Computed values

r²SCAN+rVV10 gives HfNbS in P4/nmm a mass per unit volume of 9.40 g/cc, a formation energy ΔEcp relative to the most competing phases of 57 meV per atom, an atomisation energy per atom of 6.61 eV/atom and a DOS at EF of 0.47 per eV per atom.
r2SCAN gives Y2BiO2 in I4/mmm a mass per unit volume of 6.89 g/cc, a formation energy ΔEcp relative to the most competing phases of -62 meV per atom, an atomisation energy per atom of 6.18 eV/atom and a DOS at EF of 0.12 per eV per atom.
r2SCAN predicts that wolframite-type ScTaO4 has a mass per unit volume of 6.89 g/cc, a formation energy ΔEcp relative to the most competing phases of -71 meV per atom and an atomisation energy per atom of 7.37 eV/atom.
r²SCAN+rVV10 predicts that BaCuScTe3 in Cmcm has a mass per unit volume of 6.00 g/cc, a formation energy ΔEcp relative to the most competing phases of -28 meV per atom and an atomisation energy per atom of 4.38 eV/atom.
r2SCAN gives LaPd2Ga3 in P6/mmm a mass per unit volume of 8.46 g/cc, a formation energy ΔEcp relative to the most competing phases of 20 meV per atom, an atomisation energy per atom of 4.24 eV/atom and a DOS at EF of 0.38 per eV per atom.
r2SCAN predicts that BaRu2Sb2 in I4/mmm (spin polarization neglected) has a mass per unit volume of 7.86 g/cc, an atomisation energy per atom of 4.47 eV/atom and a DOS at EF of 0.32 per eV per atom.
Measurements on LaF3 (P-3c1) find a density of 6 g/cm³. r2SCAN predicts that tysonite LaF3 in P-3c1 has a mass per unit volume of 5.90 g/cc.
r2SCAN predicts that L12 Pd3Sn in Pm-3m has a mass per unit volume of 11.33 g/cc, a formation energy ΔEcp relative to the most competing phases of -49 meV per atom, an atomisation energy per atom of 4.37 eV/atom and a DOS at EF of 0.21 per eV per atom.
r2SCAN gives PbHfGeTe4 in P21/m a mass per unit volume of 6.70 g/cc, a formation energy ΔEcp relative to the most competing phases of 53 meV per atom and an atomisation energy per atom of 3.70 eV/atom.
r2SCAN predicts that NaLi3SiO4 in P1 has a mass per unit volume of 2.49 g/cc, a formation energy ΔEcp relative to the most competing phases of 38 meV per atom and an atomisation energy per atom of 4.90 eV/atom.
r2SCAN predicts that ThPt2B2C in I4/mmm has a mass per unit volume of 13.63 g/cc, a formation energy ΔEcp relative to the most competing phases of 33 meV per atom, an atomisation energy per atom of 6.93 eV/atom and a DOS at EF of 0.42 per eV per atom.
r2SCAN gives CsLaRh4Ge4 in P4/nmm a mass per unit volume of 7.34 g/cc, a formation energy ΔEcp relative to the most competing phases of 20 meV per atom and a DOS at EF of 0.34 per eV per atom.
r2SCAN predicts that ZrGeSi2 in Cmcm has a mass per unit volume of 5.01 g/cc, a formation energy ΔEcp relative to the most competing phases of 59 meV per atom, an atomisation energy per atom of 5.16 eV/atom and a DOS at EF of 0.16 per eV per atom.
r2SCAN gives Sm3CF5 in R3m a mass per unit volume of 7.25 g/cc and a formation energy ΔEcp relative to the most competing phases of 83 meV per atom.
r2SCAN gives ZrTa4B10 in P-6m2 a mass per unit volume of 10.38 g/cc, a formation energy ΔEcp relative to the most competing phases of 35 meV per atom, an atomisation energy per atom of 7.40 eV/atom and a DOS at EF of 0.09 per eV per atom.
r²SCAN+rVV10 gives Cd2SCl2 in P-3m1 a mass per unit volume of 4.78 g/cc and an atomisation energy per atom of 2.83 eV/atom.